{"compound": "SnSSe", "space_group": "Pbcm", "method": "r²SCAN+D3(BJ)", "total energy minus that of the Ima2 configuration in which 71% of pairs are unlike [meV/atom]": -4.452}